Calculated properties

With r²SCAN+rVV10, we obtain for the ligand transfer O* + PCl3 → O-PCl2* + Cl*, which hands Cl to a top Si atom (originally bonded to 4 O) on amorphous SiO$_{2}$ presenting 1.4 free OH per nm² (1.45 nm² cell) (remark: not checked against measurements; one patch of a glass that a learned potential made; the site is in a strained three-membered ring; the surface is metastable, as it has a lower form) an adsorption energy E$_{ads}$ prior to reaction, with negative values for exothermic adsorption of -0.49 eV, a reaction energy from the separated reactants to the product of -1.61 eV and a lowest reaction energy found among the sites, separated reactants to product of -1.74 eV.
With HSE06-D3(BJ)//r²SCAN+rVV10, we obtain for the etch step (*Si)3SiF + HCl(g) → (*Si)2SiClF + *SiH (HCl breaking the Si-Si back bond) on Si(111):H with one H per top Si (1.15 nm² cell) (remark: not checked against measurements) an adsorption energy E$_{ads}$ prior to reaction, with negative values for exothermic adsorption of -0.25 eV and a reaction energy from the separated reactants to the product of -0.14 eV.